## gamma-TiAl (P4/mmm), dilute Bi solute
r²SCAN results
remark: it replaces Al
solute relaxation volume: 9.6 Å³ per solute atom